LaAg2Zn3 (space group P6/mmm) by r2SCAN meta-GGA → formation energy -0.29 eV/atom